Computed values

One Xe atom in hydrogenated amorphous silicon (a-Si:H) containing 10% hydrogen (H₁₂Si₁₀₈ supercell) was studied in transition-state theory on PBE0-D3(BJ) on r2SCAN+rVV10 geometries (remark: not checked against measurements; a learned potential made the glass; uncertain by an order of magnitude or more; a real film may be far more permeable; in some cells what the saddle joins is unconfirmed, or the barrier is only a lower bound for its path, or another electronic state may be lower, or a lower path may be missing, or one of the path's saddles is unconfirmed, so the barrier may be too low), where its lg P at 25 °C (permeability P in mol/(m·s·Pa), dilute permeant, median over 5 cells) equals -111.9, its lg P at 200 °C (permeability P in mol/(m·s·Pa), dilute permeant, median over 5 cells) equals -76.0 and its lg P at 400 °C (permeability P in mol/(m·s·Pa), dilute permeant, median over 5 cells) equals -57.8.
One H2 molecule in glassy GeSe (at one cell's bottleneck, in a ring of 11 Ge and 5 Se atoms, centred 2.08 Å from the nearest atom of the undisturbed glass, closest contact H to Se 2.41 Å) was studied in transition-state theory on r2SCAN+rVV10 (remark: not checked against measurements; a learned potential made the glass; uncertain by an order of magnitude or more; a real film may be far more permeable), where its log10 permeability coefficient (mol m⁻¹ s⁻¹ Pa⁻¹) for that cell at 25 °C, dilute gas equals -26.6, its log10 permeability coefficient (mol m⁻¹ s⁻¹ Pa⁻¹) for that cell at 200 °C, dilute gas equals -21.5 and its log10 permeability coefficient (mol m⁻¹ s⁻¹ Pa⁻¹) for that cell at 400 °C, dilute gas equals -18.8.
Within transition-state theory on rev-vdW-DF2 on r2SCAN+rVV10 geometries, one H2O molecule in glassy As₂Se₃ (remark: not checked against measurements; a learned potential made the glass; uncertain by an order of magnitude or more; a real film may be far more permeable; in some cells one of the path's saddles is unconfirmed, so the barrier may be too low, or a lower path may be missing) is found to have a lg P at 200 °C (permeability P in mol/(m·s·Pa), dilute permeant, median over 5 cells) of -18.5 and a lg P at 400 °C (permeability P in mol/(m·s·Pa), dilute permeant, median over 5 cells) of -17.4.
One Ne atom in glassy MgAl₂O₄ was studied in transition-state theory on PBE0-D3(BJ) on r2SCAN+rVV10 geometries (remark: not checked against measurements; a learned potential made the glass; uncertain by an order of magnitude or more; a real film may be far more permeable), where its lg P at 25 °C (permeability P in mol/(m·s·Pa), dilute permeant, median over 5 cells) equals -57.9, its lg P at 200 °C (permeability P in mol/(m·s·Pa), dilute permeant, median over 5 cells) equals -41.7 and its lg P at 400 °C (permeability P in mol/(m·s·Pa), dilute permeant, median over 5 cells) equals -33.6.
Within transition-state theory on r2SCAN+rVV10, one He atom in glassy Sc₂O₃ (at one cell's bottleneck, in a ring of 5 Sc and 5 O atoms, centred 1.62 Å from the nearest atom of the undisturbed glass, closest contact He to O 2.03 Å) (remark: not checked against measurements; a learned potential made the glass; bonds of the glass change; uncertain by an order of magnitude or more; a real film may be far more permeable) is found to have a log10 permeability coefficient (mol m⁻¹ s⁻¹ Pa⁻¹) for that cell at 25 °C, dilute gas of -43.2, a log10 permeability coefficient (mol m⁻¹ s⁻¹ Pa⁻¹) for that cell at 200 °C, dilute gas of -32.2 and a log10 permeability coefficient (mol m⁻¹ s⁻¹ Pa⁻¹) for that cell at 400 °C, dilute gas of -26.7.
One Ar atom in amorphous La2Si2O7 was studied in transition-state theory on r2SCAN+rVV10 (remark: not checked against measurements; a learned potential made the glass; uncertain by an order of magnitude or more; a real film may be far more permeable; in some cells one of the path's saddles is unconfirmed, so the barrier may be too low, or what the saddle joins is unconfirmed, or the top is approximate, as no saddle converged), where its lg P at 25 °C (permeability P in mol/(m·s·Pa), dilute permeant, median over 5 cells) equals -60.7, its lg P at 200 °C (permeability P in mol/(m·s·Pa), dilute permeant, median over 5 cells) equals -43.5, its lg P at 400 °C (permeability P in mol/(m·s·Pa), dilute permeant, median over 5 cells) equals -34.8 and its lg P at 900 °C (permeability P in mol/(m·s·Pa), dilute permeant, median over 5 cells) equals -25.9.
One HCl molecule in glassy GeSe₂ was studied in transition-state theory on r2SCAN+rVV10 (remark: not checked against measurements; a learned potential made the glass; may hold only below about 10^4 Pa; uncertain by an order of magnitude or more; a real film may be far more permeable; in some cells the gas only turns or shifts at the saddle, or the barrier is only a lower bound for its path, or a lower path may be missing, or the top is approximate, as no saddle converged, or one of the path's saddles is unconfirmed, so the barrier may be too low), where its lg P at 25 °C (permeability P in mol/(m·s·Pa), dilute permeant, median over 5 cells) equals -24.2.
One H2 molecule in glassy WO₃ was studied in transition-state theory on PBE0-D3(BJ) on r2SCAN+rVV10 geometries (remark: not checked against measurements; a learned potential made the glass; its cells are open ones, with large voids; may be far too high, as there is hardly a barrier; uncertain by an order of magnitude or more; a real film may be far more permeable; in some cells a lower path may be missing, or the top is approximate, as no saddle converged), where its lg P at 25 °C (permeability P in mol/(m·s·Pa), dilute permeant, median over 3 cells) equals -10.8, its lg P at 200 °C (permeability P in mol/(m·s·Pa), dilute permeant, median over 3 cells) equals -10.9 and its lg P at 400 °C (permeability P in mol/(m·s·Pa), dilute permeant, median over 3 cells) equals -10.9.
Within transition-state theory on PBE0-D3(BJ) on r2SCAN+rVV10 geometries, one N2 molecule in glassy Nb₂O₅ (remark: not checked against measurements; a learned potential made the glass; uncertain by an order of magnitude or more; a real film may be far more permeable; in some cells a lower path may be missing) is found to have a lg P at 25 °C (permeability P in mol/(m·s·Pa), dilute permeant, median over 5 cells) of -50.7, a lg P at 200 °C (permeability P in mol/(m·s·Pa), dilute permeant, median over 5 cells) of -37.7 and a lg P at 400 °C (permeability P in mol/(m·s·Pa), dilute permeant, median over 5 cells) of -31.1.